formula & symmetry & system & theory & result \\
\hline
IrCuGa$_{4}$ & #123 & - & r2SCAN+rVV10 & average DOS within approximately ±0.2 eV of the Fermi level 0.438 states/eV per atom \\
VWO$_{5}$ & #85 & - & HSE06+D3(BJ) & computed electronic band gap 3.03 eV \\
BaV$_{2}$O$_{6}$ & #12 & - & DD-PBE0+SOC & computed lowest direct band-gap energy E$_{dir}$ 5.687 eV \\
Ga$_{4}$P$_{2}$AsSb & #156 & -2% uniaxial strain along [1-100] & DFT-PBEsol & computed electronic band gap 0.00 eV \\